DFT results

ωB97M-V/SMD//B3LYP-D4 predicts that the intermediate in the aqueous oxidation of the Si-Ge bond of Si(GeH3)(OH)2-GeH3 (a cluster model of SiGe) by HO2⁻ (1 further explicit water, etchant at 1 mol/L, multistep oxidation; at this point: adduct) has a Wiberg bond index of the Si–Ge bond to the leaving group of 0.79, a partial charge on the central Si from IAO population analysis of 1.30 e and an IAO partial charge of the leaving germanium atom of 0.09 e.
ωB97M-V/SMD//B3LYP-D4 gives TS1 for aqueous H₂O₂ oxidation of the Si-Ge bond in the SiGe cluster SiF₃-Ge(GeH₃)₃ (3 further explicit waters, etchant at 1 mol/L, multistep oxidation; at this point: Si-O forms and H transfer) a Wiberg bond index of the Si–Ge bond to the leaving group of 0.86, a partial charge on the central Si from IAO population analysis of 1.69 e, an IAO partial charge of the leaving germanium atom of -0.23 e and a WBI of the forming Si–O bond of 0.42.